Simulation summary

According to DFT-PBEsol, TiRh2Al5 [Cm, #8] (+1.6% uniaxial strain along [001], other dimensions held) has a calculated bandgap energy of 0.00 eV. According to vdW-DF2, L10 NiFe [P4/mmm, #123] has a calculated bandgap energy of 0.00 eV. According to HSE03, hexagonal WN [P-6m2, #187] has a calculated bandgap energy of 0.00 eV. According to HSE06+D3(BJ), H3CdSBr3 [P1] has a calculated bandgap energy of 3.61 eV. At the DFT (LDA) level, SiSn [P3m1] (-1.5% biaxial strain in the (0001) plane) shows a calculated bandgap energy of 0.45 eV. According to DFT (LDA), Hf2V3Cu [R-3m, #166] has a calculated bandgap energy of 0.00 eV. According to DFT (LDA), Sn2ZrPbO6 [P4mm] has a calculated bandgap energy of 1.73 eV. At the DFT-HSE06 level, LuScCu2O2Se2 [P4mm, #99] (at 10 GPa) shows a calculated bandgap energy of 2.53 eV. At the SCAN+rVV10 level, Tl2SbBi [P-4m2, #115] shows a calculated bandgap energy of 0.00 eV. Measurements on Ag2HgSnS4 (orthorhombic) find a band gap of 1.45 eV (77 K). According to PBE0, Ag2HgSnS4 [Ama2] has a calculated bandgap energy of 1.34 eV. At the HSE12s level, MoOs3 [Pmmn, #59] (+1.5% biaxial strain in the (100) plane) shows a calculated bandgap energy of 0.00 eV. According to MGGAC, Sr2GeO2Te2 [C2/m, #12] has a calculated bandgap energy of 1.31 eV. Experimentally, unstrained Ta2O5 (phase not stated) has a band gap of 3.9 eV. According to CAM-B3LYP, B-Ta2O5 [C2/c] (+2.25% uniaxial strain along [100], other dimensions held) has a calculated bandgap energy of 7.62 eV. At the DFT-r2SCAN level, CdHgO2 [I-42d] shows a calculated bandgap energy of 0.00 eV. According to DFT-HSE06, NaCu2VS4 [P-42m] (+2.4% uniaxial strain along [110]) has a calculated bandgap energy of 1.97 eV. In experiments on unstrained MnB (Pnma), the band gap is 0 eV (a metal, no gap). According to optB88-vdW, CrB-type MnB (+1.6% biaxial strain in the (010) plane) has a calculated bandgap energy of 0.00 eV.